First-principles data

[LAK on r2SCAN geometries] amorphous multicomponent oxide with In, Ga and Zn cations in a mole ratio of 1:3:2, O atom (bonded to 1 In and 2 Ga; 2.09 Å from the defect) at an O vacancy (charge +2; the missing O was bonded to 2 In and 1 Zn; nearest metals In at 2.2 Å, In at 2.5 Å, Zn at 2.7 Å, Ga at 3.4 Å and Ga at 3.5 Å) (remark: such values missed their lab check; a learned potential made the glass; includes a lasting rearrangement of the glass): ¹⁷O QCC (C_Q) = 4.44 MHz
[r2SCAN+rVV10] Mo(NtBu)2(NMe2)2 adsorbed on bare Ru(0001), coverage 0.63 per nm², intact (remark: this method missed its lab check; partly dissociated, with a bond stretched by over 18%): electronic adsorption energy ΔE_ads, exothermic negative = -4.48 eV
[PBEsol ΔSCF on r2SCAN+rVV10 geometries] α-cristobalite SiO2(101) with 4.9 Q³ silanols/nm², F atom (bonded to B; F-B 1.34 Å) of intact adsorbed BF3, coverage 0.61 per nm² (remark: its lab check passed, but had no case like this): BE(F 1s) relative to E_vac of the surface prior to adsorption (single-line experimental calibration) = 692.16 eV
[dielectric-dependent range-separated hybrid r2SCAN] Cl replacing one Se atom in isolated 1L puckered SnSe (remark: a shallow level, mostly set by the cell's size; depends on the cell's size; one charge is never the lowest in HSE06 (negative U); such values missed their lab check): (+1/0) thermodynamic transition level above the valence band edge = 1.69 eV, (+1/0) thermodynamic transition level below the conduction band edge = 0.50 eV, defect level ε(+1/0) with respect to the vacuum level = -3.39 eV
[HSE06 on r2SCAN geometries] a-Ga-Zn-O (cation ratio Ga:Zn = 1:2), O atom (bonded to 4 Zn at 1.85 to 2.02 Å), defect-free, quenched sample 1 (remark: such values missed their lab check; a learned potential made the glass): ¹⁷O QCC (C_Q) = 2.15 MHz
[DFT (PBEsol)] tetragonal (P42/nmc) ZrO2 with Si on 6.25% of the cation sites and uncompensated vacancies on 1.56% of the O sites, stress-free, one quasi-random Zr30Si2O63 cell (remark: not checked against measurements): direction-averaged optical permittivity = 5.71
[HSE06 on r2SCAN geometries] extra lithium atom in organosilicate glass (SiCOH) in which every Si bears one methyl group, Fermi level at mid-gap (remark: not checked against measurements; the glass is a bond-switching model): equilibrium charge state = 1 e
[ωB97X-D3(BJ)] gaseous AlCl3(AsH3)⁺, doublet, in loosely held pieces, cation of: (arsine)trichloroaluminium (remark: DFT may falsely share the charge between the ion's pieces): net Hirshfeld charge on the Al atom = 0.60 e, minimum Hirshfeld charge on a single Cl atom = -0.12 e, most positive Hirshfeld charge on a single Cl atom = -0.06 e, Hirshfeld ρs(Al) = 0.01, minimum Hirshfeld atomic spin population ρs(Cl) = 0.00, maximum Hirshfeld spin population on a single Cl atom = 0.18
[scalar-relativistic CCSD(T)] C + N system (two neutral atoms in free space), lowest electronic state found, head-on collision, by centre-of-mass energy (remark: not checked against measurements): apsis of the collision at 1 eV = 0.885 Å, apsis of the collision at 3 eV = 0.863 Å, apsis of the collision at 10 eV = 0.803 Å, apsis of the collision at 30 eV = 0.703 Å, apsis of the collision at 100 eV = 0.543 Å, apsis of the collision at 300 eV = 0.358 Å
[r2SCAN ΔSCF on HSE06 geometries] a-SiO2 on a-InGaZnO4 (model 2), Si atom (bonded to 4 O at 1.60 to 1.65 Å; 0.5 Å into the amorphous SiO2 from the interface) in a stack (remark: atoms' shifts narrowly missed their lab check; one small model of the interface; the frozen core made Si's shifts 12% too large in test molecules): EB − ⟨EB⟩ for Si 2p (average taken inside the amorphous SiO2) = -0.64 eV
[DFT (LDA)] GeO2 with a rutile-type crystal structure, stress-free, space group P42/mnm, the ideal rutile cell's axes a ≤ b (remark: the same calculation in PBEsol on the r2SCAN+rVV10 structure missed its lab check): optical relative permittivity parallel to a = 4.16, high-frequency dielectric constant along b = 4.16, ε^∞_cc = 4.47
[HSE06 on r2SCAN geometries] InGaZnO4 in the amorphous state, In atom (bonded to 6 O; 2.96 Å from the defect) at an O vacancy holding two H (charge +2; as one H on metal and a hydroxyl; the missing O was bonded to 2 In, 1 Ga and 1 Zn; nearest metals In at 2.0 Å, Zn at 2.1 Å, Ga at 2.3 Å, In at 2.8 Å and Zn at 3.2 Å) (remark: such values missed their lab check, which had only other elements; a learned potential made the glass): QCC C_Q for In-115 = -151 MHz
[r2SCAN+rVV10] Ti(0001) with 0.8 F per nm² on its terrace, etch step *TiF2 + *F → TiF3(g) (the Ti is an adatom, and takes F from the terrace), 1.19 nm² cell (remark: not checked against measurements; r2SCAN+rVV10's magnetism here may be an artefact): energy barrier = 0.63 eV, reverse reaction barrier with an intermediate as the initial state = 0.12 eV
[CCSD(T)//PBE0-D3(BJ)] gas-phase reaction HfCl(OMe)3 → Hf(OMe)3 + Cl (remark: not checked against measurements): bond dissociation energy at 298 K (as an enthalpy) = 517.2 kJ mol⁻¹
[DFT (r2SCAN)] RuAl (Pm-3m), free-standing 1.12 nm thick (111) film, 13 atomic layers, both faces Al-terminated, with 6.5 N atoms/nm² adsorbed in an ordered layer on the top face, 300 K, current along [1-21] (remark: not checked against measurements; the adsorbed layer is unstable against desorbing as molecules): width-normalized ballistic conductance = 8.93 G₀/nm, ballistic Landauer conductance per cross-sectional area G/A = 0.618 ×10¹⁵ S/m², ballistic conductance per area normalized to the bulk value = 0.452, σ/σ_bulk (same constant τ) = 0.208, ballistic conductance relative to the clean film along the same crystal direction = 0.848
[ωB97M-V/C-PCM//B3LYP-D4] reaction of HF with Ge(OH)3(NH2) in water to give NH3 and GeF(OH)3, undissociated molecules at 1 mol/L in pure water, no explicit solvent (remark: checked against only a few measurements): reaction free energy at 25 °C = -45.4 kJ mol⁻¹
[DD-RSH-CAM] zinc-blende InP, Pd substituting for In (remark: a charge may not be stable): lowest stable charge state = -2 e
[HSE06 on r2SCAN+rVV10 geometries] polar orthorhombic HfO2 (space group Pca2₁), clamped to the polar phase's (011) plane at -3% biaxial strain, in its own lowest orientation (remark: not checked against measurements): highest occupied level relative to that of the polar Pca2_1 film, aligned at the anions = 0.00 eV, conduction band minimum relative to that of the polar Pca21 film (aligned at the anions) = 0.00 eV
[r2SCAN+rVV10] a free-standing (100) film of 6 cation layers cut from θ (C2/m) Al2O3, indexed on a 11.8 × 2.9 × 5.6 Å cell, in-plane lattice relaxed, with areas as cut, bare (remark: not checked against measurements): lower principal in-plane strain from the bulk's lattice (positive if tensile) = -1.17 %, higher principal in-plane strain from the bulk's lattice (positive if tensile) = -0.68 %, energy gained by relaxing the in-plane lattice = 5.1 meV per cation
[optB88-vdW//r2SCAN+rVV10] Cu(100), with half a layer of Cl in fourfold hollows (c(2×2)), reaction SiMe3(NMe2) → C5H14NSi* + H* (by C-H scission, on the surface's metal atoms; SiMe3(NMe2) = (dimethylamino)trimethylsilane), 1.01 nm² cell (remark: r2SCAN+rVV10 missed its lab check on barriers): Ea from the adsorbed state = 1.53 eV, apparent barrier (transition state vs. separated reactants) = 0.77 eV
[PBEsol + Landauer transport] the fcc Cu(111) / about 5 Å of melt-quenched TaN / fcc Cu(111) junction, the lowest in energy of 3 small samples, listed from the bottom up, close-packed rows parallel, the two leads aligned (remark: the same calculation in r2SCAN missed its lab check on sharp joins of pure metals; a learned potential made the glass; the film has reacted with the leads): AR = 1.98 fΩ m², R̄ = 68.8 %, Landauer conductance per unit area = 0.3477 ×10¹⁵ S/m²
[rev-vdW-DF2//r2SCAN+rVV10] clean (110) facet of W, reaction HfCpCl3 → Hf(C5H5)Cl2* + Cl* (HfCpCl3 = trichloro(cyclopentadienyl)hafnium) at a full inhibitor layer of bis(dimethylamino)dimethylsilane (bound by SiMe2(NMe2)2 → SiC4H12N* + C2H6N*; 1.3 per nm²), 1.48 nm² cell (remark: not checked against measurements): apparent barrier (transition state vs. separated reactants) = 0.83 eV, Ea from the adsorbed state = 1.31 eV, ΔEr for forming the adsorbed products from the non-interacting reactants = 0.61 eV
[detailed balance with unit sticking on RPBE//rev-vdW-DF2] Rh(Me-amd)(CO)2 adsorbed on Rh(111), Me-amd: N,N'-dimethylacetamidinate (remark: the same calculation in rev-vdW-DF2 missed its lab check on binding energies): log10 of the desorption rate constant in s⁻¹ at 200 °C = 10.3, log10 of the desorption rate constant in s⁻¹ at 300 °C = 12.0, log10 of the desorption rate constant in s⁻¹ at 400 °C = 13.2
[ωB97X-D3(BJ)] ligand redistribution TaBr5(g) + BH3(g) → TaHBr4(g) + BH2Br(g): d(Ta–H) of the new bond in the first product = 1.72 Å, Mayer bond order between the newly bonded Ta and H atoms in the first product = 0.95, net atomic charge of Ta in the first product by Hirshfeld partitioning = 0.47 e, r(B–Br) for the bond formed in the second product = 1.89 Å, MBO of the newly formed B–Br bond in product 2 = 1.34, Hirshfeld charge on B in the second product = 0.15 e
[PBE0-D3(BJ)//ωB97X-D3(BJ)] gas-phase dissociative ionization e⁻ + Hf(NH2)(NMe2)2 → Hf(NH2)(NMe2)⁺ + NMe2 + 2 e⁻ (remark: not checked against measurements): thermodynamic threshold (T = 0 K) = 9.67 eV
[B2GP-PLYP-D3(BJ)//ωB97X-D3(BJ)] dissociative electron capture by gaseous TiHF3 to give TiHF2⁻ and atomic fluorine (remark: not checked against measurements): thermodynamic threshold (T = 0 K) = 4.87 eV
[r2SCAN-D4/SMD//B3LYP-D4] Si(NH2)(OH)2-OSiH3 + HF2⁻ reaction in water (Si–O cleavage, silicon oxynitride cluster model), 3 further explicit waters, etchant at 1 mol/L, associative path (remark: this method missed its lab check; probably overstates the barrier, as another protonated group would leave first): maximum Gibbs energy rise from the reactants or any minimum to a later transition state at 25 °C = 56.3 kJ mol⁻¹, per-bond log10 TST rate (rate in s⁻¹) for 1 M etchant at T = 25 °C = 2.9
[r2SCAN+rVV10] antipolar orthorhombic (Pbca) ZrO2 with Ce on 6.25% of the cation sites, clamped to the polar phase's (001) plane at -3% biaxial strain, in its own lowest orientation, one quasi-random Zr30Ce2O64 cell: mean Bader charge on Ce atoms = 2.41 e, mean Bader charge on Zr atoms = 2.69 e, mean Bader charge on O atoms = -1.33 e
[transition-state theory on ωB97M-V//r2SCAN+rVV10] β-Si3N4(0001) with 6.0 Si-H and 6.0 NH per nm², (dimethylamino)trimethylsilane adsorbed, 1.50 nm² cell (remark: not checked against measurements): decadic logarithm of the molecular desorption rate constant in s⁻¹ at 150 °C = 11.0, decadic logarithm of the molecular desorption rate constant in s⁻¹ at 250 °C = 12.3
[ωB97X-D3(BJ)] gaseous As4⁻, doublet, anion of: tetraarsenic: ZPVE = 0.095 eV
[HSE06 on r2SCAN+rVV10 geometries] a bilayer of H-MoSTe (S-Mo-Te from the bottom) on WSe2 in AbA CaC stacking, sites lettered from the bottom, anions in capitals, strained to a common lattice (remark: not checked against measurements): energy of the valence band top at the Gamma point measured from the vacuum level above = -3.873 eV, contribution of layer 1 from the bottom to the valence band maximum = 70 %, contribution of layer 2 from the bottom to the valence band maximum = 30 %, E_CBM at wave vector 0.56 × ΓK w.r.t. the vacuum above the top surface = -3.127 eV, layer-projected weight of the conduction band minimum (CBM) on layer 1 from the bottom = 1 %, layer-projected weight of the conduction band minimum (CBM) on layer 2 from the bottom = 99 %
[rev-vdW-DF2] Ti on W's site beside O on Se's site in free-standing monolayer 2H-WSe2 (remark: such values missed their lab check): (0/-1) thermodynamic transition level above the valence band edge = 0.56 eV, (0/-1) thermodynamic transition level below the conduction band edge = 1.03 eV, defect level ε(0/-1) with respect to the vacuum level = -4.75 eV, (-1/-2) thermodynamic transition level above the valence band edge = 1.51 eV, (-1/-2) thermodynamic transition level below the conduction band edge = 0.09 eV, defect level ε(-1/-2) with respect to the vacuum level = -3.80 eV